Calculated properties

With B3LYP, we obtain for trigonal Mg6Cd2S5Te3 (space group P3m1, #156) a calculated energy band gap of 1.74 eV.
With MACE-MPA-0 (machine-learned potential), we obtain for triclinic Bi2AgCuO4 (space group P1, #1) a formation energy of -0.83 eV atom⁻¹.
With hybrid DFT (HSE06), we obtain for Tl2Al3P3S3 (space group Pmm2) a calculated lowest direct band-gap energy E_dir of 1.654 eV.
Calculations on monoclinic Zn2Ca4N2AsP (space group Pm, #6) with PBEsol+D3(BJ) (remark: doubtful: it includes the strain energy of another functional's geometry) yield a formation energy of -1.08 eV atom⁻¹.
With PET-MAD-S 1.6 (machine-learned potential), we obtain for orthorhombic Ga4InP2Sb3 (space group Imm2, #44) (remark: without LO-TO splitting) a highest optical phonon frequency at Γ of 344 cm-1.
Calculations on monoclinic Cd2Ag3AsO6 (space group C2/m, #12) with DFT (r2SCAN) yield an average nearest-neighbor distance at the 6-coordinate As site of 1.860 Å.
Calculations on rhombohedral H6SeSBr2 (space group R3m, #160) with DFT (LDA) yield an electron effective mass of 0.32 m_0.
Calculations on triclinic Sc4CSeS2 (space group P-1, #2) (under biaxial strain of +1.2% in the (001) plane) with hybrid DFT (HSE06) yield a volume per atom of 17.3 Å^3/atom.
With hybrid DFT (HSE06), we obtain for triclinic Cd2CuC10N4O8H14Cl4 (space group P-1, #2) a Hill-averaged shear modulus G_H of 6.89 GPa, a VRH Young's modulus of 17.82 GPa, a maximum spin magnetic moment on a single atom of 0.766 Bohr magnetons, a Poisson's ratio (Voigt–Reuss–Hill average) of 0.293, a speed of sound (longitudinal, polycrystalline) of 3.267 km/s and a shear sound speed (polycrystalline) of 1.766 km/s.
Calculations on Mg2Cd8S6TeSe3 (space group Pm) (at 2 GPa) with hybrid DFT (HSE06) yield a calculated energy band gap of 1.79 eV.
Calculations on C34H54Se2 (space group P-1) with r2SCAN+D3(BJ) (remark: doubtful: the cell isn't fully relaxed) yield a harmonic mean of the directional hole effective masses of 3.296 m_0.
With DFT (LDA), we obtain for tetragonal CrTa7 (space group I4/mmm, #139) a density of electronic states g(E) within roughly 0.2 eV on either side of the Fermi level of 1.275 states/eV per atom.
Calculations on rhombohedral Cu3Ru2Mo3 (space group R32, #155) with DFT (PBEsol) yield a formation energy of 0.25 eV atom⁻¹.
Calculations on monoclinic Al5InAs5Sb (space group Cm, #8) (+1.6% [010] uniaxial strain) with DFT (PBEsol) yield an energy difference ΔE with respect to the unstrained lattice of 1.771 meV per atom and an axial stress under uniaxial loading (tensile positive) of 1.436 GPa.
With HSE12, we obtain for tetragonal Cs2Cd2PBi (space group P4mm, #99) a calculated energy band gap of 0.64 eV.
With PET-OMat-S (machine-learned potential), we obtain for hexagonal Sn2Te (space group P63/mmc, #194) a single-crystal elastic constant C44 of 26.83 GPa and a Poisson's ratio (Voigt–Reuss–Hill average) of 0.369.